First-principles data

crystal & space group & system & method & remark & result \\
\hline
zircon-type scandium arsenate & - & - & r²SCAN & - & volume 11.5 Å3/atom \\
tetragonal LaPbSn$_2$ & P4/mmm & - & PET-OMAD-S (machine-learned potential) & - & B$_0$ 54 GPa \\
ordered Mg$_{0.8}$Zn$_{0.2}$O & - & slab cut parallel to the (100) plane, around 9 Å thick, {211} surface in the parent cubic setting, substitutional Cd on the outermost Mg sites & GGA-PBEsol & - & mean nearest-neighbour distance 2.049 Å; out-of-plane distance between the outermost atoms 8.095 Å; first-neighbor distance from a substitutional site to the film's host atoms 2.183 Å \\
orthorhombic BCoFe & Fmmm & - & GGA-PBEsol & - & magnetic moment per atom 0.91 μ_B/atom \\
cubic CoHfSi & F$\bar{4}$3m & W at the Hf position (WHf), site fraction 1/8 & GGA-PBEsol & - & unit-cell parameter a 5.687 Å; average nearest-neighbor distance at the 4-coordinate dopant site 2.353 Å; change in cell volume per atom -1.796 % \\
PbCdS2 & R-3m & (10-10) surface, 3.5 Å film & PBE0@PBE & - & ionisation energy 5.11 eV \\
orthorhombic CoFe$_3$NiPt & Amm2 & - & GGA-PBEsol & doubtful: it includes the strain energy of another functional's geometry & E$_{form}$ -0.05 eV per atom \\
V3CrTe6 & R-3 & - & PET-OMat-S (machine-learned potential) & - & E$_{form}$ -0.30 eV per atom \\